Calculated properties

[hybrid DFT (HSE06)] magnesium dimolybdate (space group P2₁/c): computed min. direct gap = 5.31 eV, computed fundamental gap including spin–orbit effects = 5.31 eV, D_calc = 3.35 g/cm3, energy relative to competing phases = 8 meV/atom
[DFT (r2SCAN)] Ru4AlGe3 (space group P4/mmm): D_calc = 9.99 g/cm3, energy relative to competing phases = 20 meV/atom, cohesion energy = 5.43 eV atom⁻¹, DOS at the Fermi level = 0.20 per eV per atom
[HSE06, as a correction to r2SCAN] Y₃Si₆N₁₁ (space group P4bm), (100) slab: HSE06-calculated ionization energy (IE) = 5.68 eV, E_vac − E_C (HSE06) = 1.34 eV
[DFT (r2SCAN)] HfAsTe (space group Immm): cell volume per atom = 22.5 Å^3/atom
[r2SCANh] GaCdSbTe (space group R3m): cell volume per atom = 31.6 Å^3/atom
[DFT (r2SCAN)] Li3Cu7P4 (space group R3m): cell volume per atom = 12.8 Å^3/atom
[r2SCAN+rVV10] Zr₂ScN₃ (space group Immm): D_calc = 6.35 g/cm3, energy relative to competing phases = 2 meV/atom, cohesion energy = 7.23 eV atom⁻¹, DOS at the Fermi level = 0.25 per eV per atom
[DFT (r2SCAN)] InPt₃Mg₂ (space group Cmmm): D_calc = 12.81 g/cm3, energy relative to competing phases = 7 meV/atom, cohesion energy = 4.62 eV atom⁻¹, DOS at the Fermi level = 0.20 per eV per atom